Task: estimate the HSE06 ΔSCF on r2SCAN geometries result for the (Si_Al + S_N) complex in w-AlN (charge 0, atom: Al with 3 N at 1.85 to 1.86 Å and 1 S at 2.24 Å, 2.2 Å from the defect) (remark: such values missed their lab check, which had only other elements).
Answer: Al 2p core-level shift relative to the perfect crystal 0.21 eV

Q: What does HSE06 ΔSCF give for an Al atom (bonded to 3 O at 1.75 to 1.78 Å and 1 N at 1.84 Å; bonded to the added N; 1.7 Å into the amorphous Al2O3 from the interface) at an O vacancy with 2 N in place of 2 O beside it (charge +2; 0.6 Å into the amorphous Al2O3 from the interface) in a stack of amorphous InGaZnO4 with an amorphous Al2O3 overlayer (remark: atoms' shifts narrowly missed their lab check; one small model of the interface; includes a wider rearrangement of the stack; an unsure alignment; atoms move off their sites; the frozen core made Al's shifts 12% off in test molecules)?
A: The Al 2p CLS vs. the same atom with the defect absent is -0.14 eV.

Task: estimate the PBEsol ΔSCF on HSE06 geometries result for an Al atom (bonded to 4 O at 1.73 to 1.81 Å; 2.1 Å from the defect's centre; 4.0 Å into the amorphous Al2O3 from the interface) at an O vacancy (charge +2; 4.4 Å into the amorphous Al2O3 from the interface) in a stack of a-Al2O3/β-Ga2O3(-201) (remark: atoms' shifts narrowly missed their lab check; one small model of the interface; the glass has partly ordered; the frozen core made Al's shifts 12% off in test molecules).
Answer: Al 2p CLS vs. the same atom with the defect absent 1.58 eV, initial-state Al 2p binding energy shift relative to the same atom in the defect-free structure 1.56 eV and final-state component of the Al 2p CLS vs. the same atom in the defect-free cell 0.02 eV

Task: estimate the r2SCAN ΔSCF on HSE06 geometries result for an Al atom (bonded to 1 H at 1.62 Å and 4 O at 1.86 to 1.91 Å; bonded to the added H; 4.3 Å into the amorphous Al2O3 from the interface at the Ga face (0001) of GaN) at interstitial H (charge -1; 5.2 Å into the amorphous Al2O3 from the interface at the Ga face (0001) of GaN) in a stack of GaN(0001) with an overlayer of Al2O3 (remark: atoms' shifts narrowly missed their lab check; one small model of the interface; the glass has partly ordered; atoms move off their sites; the frozen core made Al's shifts 12% off in test molecules).
Answer: Al 2p CLS vs. mean BE inside defect-free a-Al2O3 -1.24 eV

Q: What does HSE06 ΔSCF give for an Al atom (bonded to 4 O at 1.81 to 1.93 Å and 1 N at 1.84 Å; bonded to the added N; 3.4 Å into the amorphous Al2O3 from the interface) at an O vacancy with added N (charge 0; spin moment 1 μB; 5.2 Å into the amorphous Al2O3 from the interface) in a stack of amorphous InGa3Zn2O8 with an amorphous Al2O3 overlayer (remark: atoms' shifts narrowly missed their lab check; one small model of the interface; the mean of any spin-split line; includes a wider rearrangement of the stack; the frozen core made Al's shifts 12% off in test molecules)?
A: The Al 2p CLS vs. mean BE inside defect-free a-Al2O3 is -0.53 eV.

Q: What does r2SCAN ΔSCF give for an Al atom (bonded to 1 C at 2.17 Å, 5 Ti at 2.90 to 3.06 Å and 1 Hf at 3.33 Å; bonded to the added C; in the electrode's outer plane) at C on O's site (0.4 Å outside the electrode's outer plane) in a stack of amorphous HfO2 sandwiched between Ti3AlC(001) electrodes (remark: atoms' shifts narrowly missed their lab check; one small model of the interface; includes a wider rearrangement of the stack; atoms move off their sites; the stack's own moments are left out; the frozen core made Al's shifts 12% off in test molecules)?
A: The Al 2p CLS vs. the same atom with the defect absent is -0.26 eV.

Task: estimate the PBEsol ΔSCF on HSE06 geometries result for an Al atom (bonded to 4 O at 1.75 to 1.79 Å; 1.9 Å from the defect's centre; 3.3 Å into the amorphous Al2O3 from the interface) at an O vacancy (charge 0; 1.7 Å into the amorphous Al2O3 from the interface) in a stack of cation-terminated In0.5Ga0.5As(001)/Al2O3 heterostructure (remark: atoms' shifts narrowly missed their lab check; one small model of the interface; the alloy is an ordered stand-in; includes a wider rearrangement of the stack; its carriers may lie in a trap of the stack's own; the frozen core made Al's shifts 12% off in test molecules).
Answer: Al 2p CLS vs. the same atom with the defect absent 0.94 eV, initial-state Al 2p binding energy shift relative to the same atom in the defect-free structure 0.85 eV and final-state component of the Al 2p CLS vs. the same atom in the defect-free cell 0.09 eV

Task: estimate the r2SCAN ΔSCF on HSE06+D3(BJ) geometries result for an Al atom (bonded to 4 O at 1.68 to 1.84 Å; 1.7 Å from the defect's centre; 2.4 Å into the amorphous Al2O3 from the interface) at an O dangling bond (backed by two Al) (charge -1; 1.5 Å into the amorphous Al2O3 from the interface) in a stack of single-layer WSe2 with an amorphous Al2O3 overlayer (remark: atoms' shifts narrowly missed their lab check; one small model of the interface; the frozen core made Al's shifts 12% off in test molecules).
Answer: Al 2p CLS vs. mean BE inside defect-free a-Al2O3 -0.81 eV

Task: estimate the PBEsol ΔSCF on r2SCAN geometries result for the (Y_Hf + Al_Hf) complex in m-HfO2 (charge -2, atom: Al with 6 O at 1.86 to 2.12 Å, part of the defect) (remark: such values missed their lab check, which had only other elements).
Answer: Al 2p core-level binding energy shift relative to substitutional Al on the Hf site in charge state -1 -0.37 eV

Q: What does r2SCAN ΔSCF give for the (Al_Zn + Ag_Zn) complex in zinc blende ZnS (charge 0, atom: Al with 4 S at 2.23 to 2.28 Å, part of the defect) (remark: such values missed their lab check, which had only other elements)?
A: The Al 2p core-level binding energy shift relative to substitutional Al on the Zn site in charge state +1 is -0.49 eV, the initial-state contribution to the Al 2p core-level shift relative to substitutional Al on the Zn site in charge state +1 is -0.48 eV and the core-hole screening contribution to the Al 2p binding-energy shift with respect to substitutional Al_Zn with charge +1 is -0.01 eV.

Task: estimate the PBEsol ΔSCF on HSE06 geometries result for an Al atom (bonded to 4 O at 1.75 to 1.78 Å; 2.2 Å from the defect's centre; 4.4 Å into the amorphous Al2O3 from the interface at the Ga face (0001) of Al0.25Ga0.75N) at interstitial H (charge +1; 4.9 Å into the amorphous Al2O3 from the interface at the N face (000-1) of Al0.25Ga0.75N) in a stack of Al0.25Ga0.75N(0001) with an overlayer of Al2O3 (remark: atoms' shifts narrowly missed their lab check; one small model of the interface; the glass has partly ordered; the frozen core made Al's shifts 12% off in test molecules; includes this model's interface dipole).
Answer: Al 2p XPS chemical shift relative to the average binding energy inside defect-free Al0.25Ga0.75N 1.69 eV, ΔE_init(Al 2p) relative to the mean binding energy inside defect-free Al0.25Ga0.75N 0.94 eV and final-state contribution to the Al 2p binding-energy shift relative to the mean line inside defect-free Al0.25Ga0.75N 0.75 eV

Task: estimate the PBEsol ΔSCF on HSE06 geometries result for an Al atom (bonded to 5 O at 1.76 to 1.90 Å; 4.6 Å from the defect's centre; 3.3 Å into the amorphous Al2O3 from the other interface) at an O vacancy with added H (charge +3; 3.7 Å into the amorphous Al2O3 from the interface) in a stack of amorphous InGaZn4O7 with an amorphous Al2O3 overlayer (remark: atoms' shifts narrowly missed their lab check; one small model of the interface; includes a wider rearrangement of the stack; atoms move off their sites; the passivant doesn't stay bonded at the defect; a lower structure may be missing; the frozen core made Al's shifts 12% off in test molecules).
Answer: Al 2p CLS vs. the same atom with the defect absent 0.67 eV, initial-state Al 2p binding energy shift relative to the same atom in the defect-free structure 0.74 eV and final-state component of the Al 2p CLS vs. the same atom in the defect-free cell -0.07 eV

Task: estimate the r2SCAN ΔSCF on HSE06 geometries result for an Al atom (bonded to 3 O at 1.78 to 1.86 Å and 1 Al at 2.67 Å; 1.6 Å from the defect's centre; 4.0 Å into the amorphous Al2O3 from the interface) at an O vacancy (charge -2; 5.2 Å into the amorphous Al2O3 from the interface) in a stack of amorphous SiO2 with an amorphous Al2O3 overlayer (remark: atoms' shifts narrowly missed their lab check; one small model of the interface; the frozen core made Al's shifts 12% off in test molecules).
Answer: Al 2p CLS vs. the same atom with the defect absent -2.55 eV

Q: What does r2SCAN ΔSCF give for an added Al atom (bonded to 6 O at 1.89 to 2.11 Å; 2.1 Å into the amorphous Al2O3 from the electrode's outer plane) at Al on N's site (2.1 Å into the amorphous Al2O3 from the electrode's outer plane) in a stack of amorphous Al2O3 sandwiched between TiN(001) electrodes with 5.2 additional O atoms/nm² (remark: atoms' shifts narrowly missed their lab check; one small model of the interface; the stack has a lower, rebuilt form; includes a wider rearrangement of the stack; atoms move off their sites; the shift's zero is unsure by a few tenths of an eV; the frozen core made Al's shifts 12% off in test molecules)?
A: The ΔE_B(Al 2p) relative to the mean E_B 3 to 5.5 Å from the metal in amorphous Al2O3 without the defect is 1.14 eV.

Q: What does HSE06 ΔSCF give for an Al atom (bonded to 1 H at 1.76 Å and 4 N at 1.94 to 1.99 Å; bonded to the added H; 4.0 Å into the Al0.25Ga0.75N from the interface at the N face (000-1) of Al0.25Ga0.75N) at interstitial H (charge -1; 4.6 Å into the Al0.25Ga0.75N from the interface at the N face (000-1) of Al0.25Ga0.75N) in a stack of Si3N4 on the polar planes of Al0.25Ga0.75N (remark: atoms' shifts narrowly missed their lab check; one small model of the interface; the frozen core made Al's shifts 12% off in test molecules)?
A: The Al 2p XPS chemical shift relative to the average binding energy inside defect-free Al0.25Ga0.75N is -0.50 eV.

Task: estimate the PBEsol ΔSCF on r2SCAN geometries result for the (Cu_i + La_Al) complex in α-Al2O3 (charge +1, atom: Al with 6 O at 1.81 to 2.11 Å and 1 Cu at 2.17 Å, 2.2 Å from the defect) (remark: such values missed their lab check, which had only other elements).
Answer: Al 2p core-level shift relative to the perfect crystal 0.18 eV

Task: estimate the PBEsol ΔSCF on r2SCAN geometries result for the (O_i + Al_Si) complex in 4H-SiC (space group P63mc, hexagonal) (4H polytype, charge +1, on the Si site with 4 C at 1.88 to 1.89 Å and the C site with 4 Si at 1.88 to 1.90 Å, atom: Al with 1 O at 1.91 Å and 3 C at 1.91 to 1.97 Å, part of the defect) (remark: such values missed their lab check, which had only other elements; less sure, as charge may have moved towards the hole).
Answer: Al 2p core-level binding energy shift relative to substitutional Al on the Si site in charge state -1 1.71 eV